* CdZnGe2As4 (space group I-4): hybrid DFT (HSE06) calculated E_g^dir 0.71 eV, calculated E_g (with SOC) 0.62 eV